cleavage of CH2NCH* into CH2NC* and H* on Al/Cu-terminated η2-CuAl(001) (setting with b shortest and a longest) | harmonic transition-state theory on optB88-vdW//rev-vdW-DF2 (remark: the same calculation in rev-vdW-DF2 missed its lab check on barriers) | log10(kf/s⁻¹) at 200 °C -1.0 | log10(kf/s⁻¹) at 300 °C 1.6 | log10(kf/s⁻¹) at 400 °C 3.5 | log10 of the reverse rate constant in s⁻¹ at 300 °C, per site at unit coverages 6.9
CHCHCHCHCH(ads) → CHCHCH(ads) + C2H2(ads) on mixed-terminated (Co/Si) CoSi2(110) | harmonic transition-state theory on optB88-vdW//rev-vdW-DF2 (remark: the same calculation in rev-vdW-DF2 missed its lab check on barriers) | log10(kf/s⁻¹) at 200 °C 3.2 | log10(kf/s⁻¹) at 300 °C 4.9 | log10(kf/s⁻¹) at 400 °C 6.0 | log10 of the reverse rate constant in s⁻¹ at 300 °C, per site at unit coverages -2.7
decomposition of adsorbed Mo(C6H6)(CO)3 to adsorbed Mo(C6H6)(CO)2 and adsorbed CO on Mo(110) with 11.4 preadsorbed H atoms per nm², surface cell area 1.75 nm² | harmonic transition-state theory on rev-vdW-DF2 (remark: this method missed its lab check on clean surfaces' barriers; the barrier may be too high, as the path starts above the reactants' lowest state; only an estimate, as no saddle converged; may be too fast, as any rise to the separated fragments isn't counted) | log10(kf/s⁻¹) at 200 °C 4.1 | log10(kf/s⁻¹) at 300 °C 5.7 | log10(kf/s⁻¹) at 400 °C 6.8 | log10 of the reactive sticking coefficient at 300 °C, neglecting site blocking by the layer 0.0
reaction Ir(C2H4)2(Cp)* → Ir(C2H4)(Cp)* + C2H4* on Ir(211) precovered with 4.4 CO per nm², surface cell area 1.82 nm² | harmonic transition-state theory on optB88-vdW//rev-vdW-DF2 (remark: the same calculation in rev-vdW-DF2 missed its lab check on clean surfaces' barriers; an adsorbate's ring lies on the surface, and has nearly left its metal; the barrier may be far too high, as the path may not begin at the reactant's lowest pose) | log10(kf/s⁻¹) at 200 °C 1.0 | log10(kf/s⁻¹) at 300 °C 2.9 | log10(kf/s⁻¹) at 400 °C 4.2 | log10 of the reverse rate constant in s⁻¹ at 300 °C, per site at unit coverages -5.9
cleavage of SiH2Cl2* into SiHCl2* and H* on CoSi(100) with Co/Si termination and 1.9 preadsorbed EtCp per nm², surface cell area 1.56 nm² | harmonic transition-state theory on RPBE//rev-vdW-DF2 (remark: it may split as it lands) | log10(kf/s⁻¹) at 200 °C 11.1 | log10(kf/s⁻¹) at 300 °C 11.5 | log10(kf/s⁻¹) at 400 °C 11.8
reaction Mo((CH3)3CN)2(N(CH3)2)* → Mo((CH3)3CN)2* + N(CH3)2* on Mo/Si-terminated tetragonal MoSi2(110) | harmonic transition-state theory on RPBE//rev-vdW-DF2 | log10(kf/s⁻¹) at 200 °C 7.6 | log10(kf/s⁻¹) at 300 °C 8.6 | log10(kf/s⁻¹) at 400 °C 9.3 | log10 of the reverse rate constant in s⁻¹ at 300 °C, per site at unit coverages 3.7
HfF3(ads) → HfF2(ads) + F(ads) on HfSi(210) (Si termination, b < c < a setting) | harmonic transition-state theory on rev-vdW-DF2 (remark: this method missed its lab check on barriers) | log10(kf/s⁻¹) at 200 °C 0.0 | log10(kf/s⁻¹) at 300 °C 2.2 | log10(kf/s⁻¹) at 400 °C 3.8 | log10 of the reverse rate constant in s⁻¹ at 300 °C, per site at unit coverages 8.6
splitting of SiF2N(CH3)2* into N(CH3)2* and SiF2* on the Mo5Si3(110) surface with silicon as the outermost layer | harmonic transition-state theory on optB88-vdW//rev-vdW-DF2 (remark: the same calculation in rev-vdW-DF2 missed its lab check on barriers) | log10(kf/s⁻¹) at 200 °C 6.0 | log10(kf/s⁻¹) at 300 °C 7.4 | log10(kf/s⁻¹) at 400 °C 8.4 | log10 of the reverse rate constant in s⁻¹ at 300 °C, per site at unit coverages 4.4
the reaction Ni(CH2CHCH2)(Cp)* → Ni(Cp)* + CH2CHCH2* on Al/Ni-terminated NiAl(110) precovered with 2.1 CH3CH(CH2)CH3 per nm², 0.94 nm² cell | harmonic transition-state theory on rev-vdW-DF2 (remark: this method missed its lab check on clean surfaces' barriers; the path may rise further; only an estimate, as no saddle converged; may be too fast, as any rise to the separated fragments isn't counted) | log10(kf/s⁻¹) at 200 °C 5.1 | log10(kf/s⁻¹) at 300 °C 6.3 | log10(kf/s⁻¹) at 400 °C 7.1 | log10 of the reactive sticking coefficient at 300 °C, neglecting site blocking by the layer -5.0
splitting of CH3CH(CH3)NCHCH* into CH3CH(CH3)N* and C2H2* on the Ni2Al3(10-11) surface with aluminum as the outermost layer | harmonic transition-state theory on optB88-vdW//rev-vdW-DF2 (remark: the same calculation in rev-vdW-DF2 missed its lab check on barriers) | log10(kf/s⁻¹) at 200 °C 0.3 | log10(kf/s⁻¹) at 300 °C 2.5 | log10(kf/s⁻¹) at 400 °C 4.1 | log10 of the reverse rate constant in s⁻¹ at 300 °C, per site at unit coverages -3.6
reaction AlCl3* → AlCl2* + Cl* on Al/Sc-terminated Al3Sc(111) precovered with 2.5 (MeCp) per nm², surface cell area 2.03 nm² | harmonic transition-state theory on r2SCAN+rVV10//rev-vdW-DF2 (remark: the same calculation in rev-vdW-DF2 missed its lab check on clean surfaces' barriers; the surface itself rearranges; the layer rearranges into a higher form than its reference, and a lower one may exist; an adsorbed state may be short-lived; it may split as it lands; the saddle has no imaginary mode on a rigid slab; may include a further rebuilding of the surface; may be too fast, as any rise to the separated fragments isn't counted) | log10(kf/s⁻¹) at 200 °C 11.8 | log10(kf/s⁻¹) at 300 °C 11.9 | log10(kf/s⁻¹) at 400 °C 11.9
reaction Hf(MeCp)2(NH)* → Hf(MeCp)2N* + H* on Hf/N-terminated HfN(100) | harmonic transition-state theory on optB88-vdW//rev-vdW-DF2 (remark: the same calculation in rev-vdW-DF2 missed its lab check on barriers; an adsorbate's ring lies on the surface, and has nearly left its metal) | log10(kf/s⁻¹) at 200 °C -4.2 | log10(kf/s⁻¹) at 300 °C -1.2 | log10(kf/s⁻¹) at 400 °C 1.0 | log10 of the reverse rate constant in s⁻¹ at 300 °C, per site at unit coverages -1.3
reaction HI* → H* + I* on Ru(0001) precovered with 1.3 dmbd per nm², 1.59 nm² cell, dmbd: 2,3-dimethylbutadiene | harmonic transition-state theory on rev-vdW-DF2 (remark: this method missed its lab check on clean surfaces' barriers) | log10(kf/s⁻¹) at 200 °C 11.5 | log10(kf/s⁻¹) at 300 °C 11.7 | log10(kf/s⁻¹) at 400 °C 11.9 | log10 of the reverse rate constant in s⁻¹ at 300 °C, per site at unit coverages -7.9
reaction HCl* → Cl* + H* on Si-terminated IrSi(011) (axes b < a < c) precovered with 5.1 OH per nm², surface cell area 1.57 nm² | harmonic transition-state theory on r2SCAN+rVV10//rev-vdW-DF2 (remark: the same calculation in rev-vdW-DF2 missed its lab check on clean surfaces' barriers) | log10(kf/s⁻¹) at 200 °C 11.6 | log10(kf/s⁻¹) at 300 °C 11.7 | log10(kf/s⁻¹) at 400 °C 11.8 | log10 of the reverse rate constant in s⁻¹ at 300 °C, per site at unit coverages 4.7
cleavage of SiH3Cl* into SiH2Cl* + H* on a δ-Ni2Si(100) slab (cell axes b < a < c) terminated by Ni and pre-covered by 13.4 Si per nm², surface cell area 1.05 nm² | harmonic transition-state theory on rev-vdW-DF2 (remark: this method missed its lab check on clean surfaces' barriers; the surface itself rearranges) | log10(kf/s⁻¹) at 200 °C 6.5 | log10(kf/s⁻¹) at 300 °C 7.4 | log10(kf/s⁻¹) at 400 °C 8.0 | log10 of the reverse rate constant in s⁻¹ at 300 °C, per site at unit coverages -2.9 | log10 of the reaction probability per incident gas molecule at 300 °C -4.4
reaction cyclo[CH2CH2CH2CHCHCH]* → chd* + H* on Al/Ru-terminated RuAl(110), chd: 1,3-cyclohexadiene | harmonic transition-state theory on rev-vdW-DF2 (remark: this method missed its lab check on barriers) | log10(kf/s⁻¹) at 200 °C 11.7 | log10(kf/s⁻¹) at 300 °C 12.0 | log10(kf/s⁻¹) at 400 °C 12.2 | log10 of the reverse rate constant in s⁻¹ at 300 °C, per site at unit coverages 7.6
C–C bond cleavage in C2* to give 2 C* on Rh(100) | harmonic transition-state theory on optB88-vdW//rev-vdW-DF2 (remark: the same calculation in rev-vdW-DF2 missed its lab check on barriers) | log10(kf/s⁻¹) at 200 °C 3.0 | log10(kf/s⁻¹) at 300 °C 4.6 | log10(kf/s⁻¹) at 400 °C 5.8 | log10 of the reverse rate constant in s⁻¹ at 300 °C, per site at unit coverages -9.8
NiCl2 + Al → AlCl + NiCl reaction with all species adsorbed on Ni(111) | harmonic transition-state theory on optB88-vdW//rev-vdW-DF2 (remark: the same calculation in rev-vdW-DF2 missed its lab check on barriers; the saddle is only one stage's, and another may be higher; a lower minimum lies just before the saddle; DFT didn't follow the whole path) | log10 of the forward rate constant in site⁻¹ s⁻¹ at 200 °C and unit coverages 13.0 | log10 of the forward rate constant in site⁻¹ s⁻¹ at 300 °C and unit coverages 13.1 | log10 of the forward rate constant in site⁻¹ s⁻¹ at 400 °C and unit coverages 13.1
reaction SiH3N(CH3)2* → SiH2N(CH3)2* + H* on Si-terminated TaSi2(10-12) precovered with 3.9 N(CH3)2 per nm², surface cell area 1.53 nm² | harmonic transition-state theory on optB88-vdW//rev-vdW-DF2 (remark: the same calculation in rev-vdW-DF2 missed its lab check on clean surfaces' barriers; an adsorbed state may be short-lived; it may split as it lands; the layer rearranges into a higher form than its reference, and a lower one may exist; no saddle, as the path falls straight to the products; may be too fast, as any rise to the separated fragments isn't counted) | log10(kf/s⁻¹) at 200 °C 8.1 | log10(kf/s⁻¹) at 300 °C 8.4 | log10(kf/s⁻¹) at 400 °C 8.6
reaction ZrCpCl* → Zr(Cp)* + Cl* on Si-terminated ZrSi2(021) (axes c < a < b) | harmonic transition-state theory on optB88-vdW//rev-vdW-DF2 (remark: the same calculation in rev-vdW-DF2 missed its lab check on barriers) | log10(kf/s⁻¹) at 200 °C 5.7 | log10(kf/s⁻¹) at 300 °C 7.0 | log10(kf/s⁻¹) at 400 °C 7.9 | log10 of the reverse rate constant in s⁻¹ at 300 °C, per site at unit coverages 5.7
Si2H6* + Cl* → SiH3SiH2* + HCl* step on Si-terminated WSi2(112) (tetragonal phase) at 8.0 nm⁻² Cl precoverage, surface cell area 1.24 nm² | harmonic transition-state theory on RPBE//rev-vdW-DF2 (remark: the surface itself rearranges; the layer rearranges into a lower form than its reference; the layer has a lower arrangement that the search missed; the barrier may be too high, as the path starts above the reactants' lowest state; the layer rearranges into a higher form than its reference, and a lower one may exist; may include a further rebuilding of the surface) | log10 of the forward rate constant in site⁻¹ s⁻¹ at 200 °C and unit coverages -18.9 | log10 of the forward rate constant in site⁻¹ s⁻¹ at 300 °C and unit coverages -13.6 | log10 of the forward rate constant in site⁻¹ s⁻¹ at 400 °C and unit coverages -9.9
reaction Cu(Me-amd)* → Cu(CH3NC(CH3)NCH2)* + H* on Al-terminated θ-CuAl2(001) precovered with 2.2 Me-amd per nm², 1.83 nm² cell, Me-amd: N,N'-dimethylacetamidinate | harmonic transition-state theory on optB88-vdW//rev-vdW-DF2 (remark: the same calculation in rev-vdW-DF2 missed its lab check on clean surfaces' barriers; the surface itself rearranges; it may split as it lands; the layer has a lower arrangement that the search missed; the layer rearranges into a higher form than its reference, and a lower one may exist; may be too fast, as any rise to the separated fragments isn't counted) | log10(kf/s⁻¹) at 200 °C -5.9 | log10(kf/s⁻¹) at 300 °C -2.6 | log10(kf/s⁻¹) at 400 °C -0.2
reaction Ti(CH2)(CH3)Cp2* → Ti(CH3)Cp2* + CH2* on Si/Ti-terminated C54-TiSi2(131) (axes a < b < c) | harmonic transition-state theory on rev-vdW-DF2 (remark: this method missed its lab check on barriers; an adsorbate's ring lies on the surface, and has nearly left its metal; a lower path, on which other bonds change too, may exist) | log10(kf/s⁻¹) at 200 °C 1.3 | log10(kf/s⁻¹) at 300 °C 3.2 | log10(kf/s⁻¹) at 400 °C 4.6 | log10 of the reverse rate constant in s⁻¹ at 300 °C, per site at unit coverages -6.5
SiHOCH(CH3)2(ads) → CH3CH(CH3)O(ads) + SiH(ads) on mixed-terminated (Si/Ti) Ti5Si3(0001) | harmonic transition-state theory on RPBE//rev-vdW-DF2 (remark: the program warned about an electronic state; the barrier may be too low, as DFT didn't follow the whole path) | log10(kf/s⁻¹) at 200 °C 10.3 | log10(kf/s⁻¹) at 300 °C 10.8 | log10(kf/s⁻¹) at 400 °C 11.2 | log10 of the reverse rate constant in s⁻¹ at 300 °C, per site at unit coverages 5.2